Computed values

When monoclinic Na$_4$SiGeO$_6$ (Cm, no. 8) is calculated with GGA-PBEsol (remark: doubtful: it includes the strain energy of another functional's geometry), the E$_{mix}$ (ref. Na$_2$SiO$_3$ and Na$_2$GeO$_3$, both Cmc21) is 3.756 meV atom⁻¹.